Computed values

monoclinic AgBaCuO<sub>2</sub> (C2/c) was studied in PBEsol+D3(BJ), where its hole mass (harmonic mean over directions) equals 0.699 m_e and its energy of mixing from BaAg2O2 and BaCu2O2 in the I41/amd structure equals -11.35 meV/atom. monoclinic Al<sub>2</sub>Ga<sub>3</sub>N<sub>2</sub>P<sub>3</sub> (010) (Cm) (5.3-Å-thick slab) was studied in HSE06, where its electron affinity equals 4.30 eV.